Computed values

Crystal & Case & Theory & Remark & ¹⁷O quadrupolar coupling constant C_Q [MHz] & Asymmetry η$_{Q}$ of the quadrupole coupling tensor \\
\hline
amorphous Ga-Zn oxide (Ga:Zn = 1:2) & O atom (bonded to 1 Ga and 3 Zn; 3.34 Å from the defect) at an O vacancy holding one H (charge -1; as H on metal; the missing O was bonded to 3 Ga; nearest metals Ga at 1.5 Å, Ga at 1.9 Å, Ga at 2.0 Å, Zn at 2.5 Å and Zn at 3.4 Å) & DFT (r2SCAN) & such values missed their lab check; a learned potential made the glass; it may ionize in a larger cell; metals trap two of the electrons, and in HSE06 such forms are almost never as stable as charge +1 & 3.10 & 0.83 \\
amorphous 1:2:1 indium-gallium-zinc oxide & O atom (bonded to 1 In and 2 Ga; 3.17 Å from the defect) at an O vacancy (charge 0; the missing O was bonded to 1 In and 2 Ga; nearest metals Ga at 1.6 Å, Ga at 1.6 Å, In at 2.9 Å, Ga at 3.1 Å and Zn at 3.1 Å) & DFT (r2SCAN) & such values missed their lab check; a learned potential made the glass & 5.83 & 0.51 \\
Ga-Zn-O in the amorphous phase (Ga:Zn at. ratio 1:5) & O atom (bonded to 1 Ga and 2 Zn; 2.93 Å from the defect) at interstitial H (charge -1; as a hydroxyl; nearest metals Zn at 2.4 Å, Zn at 2.5 Å, Zn at 2.5 Å, Zn at 2.8 Å and Zn at 3.1 Å) & DFT (r2SCAN) & such values missed their lab check; a learned potential made the glass; it may ionize in a larger cell; metals trap two of the electrons, and in HSE06 such forms are almost never as stable as charge +1; the sign means little, as η is near 1 & 3.86 & 0.97 \\
amorphous 1:1:4 indium-gallium-zinc oxide & O atom (bonded to 4 Zn; 2.98 Å from the defect) at an O vacancy with one H 3.8 Å away (charge -1; as H on metal; the missing O was bonded to 1 In, 1 Ga and 2 Zn; the metals nearest to the vacant site are Zn at 1.6 Å, In at 1.6 Å, Zn at 2.1 Å, Zn at 2.4 Å and Ga at 2.9 Å) & DFT (r2SCAN) & such values missed their lab check; a learned potential made the glass; it may ionize in a larger cell; metals trap two of the electrons, and in HSE06 such forms are almost never as stable as charge +1 & -2.47 & 0.73 \\